DFT results

Within r²SCAN, cubic barium nickelate (#221) is found to have a bulk modulus B of 139 GPa.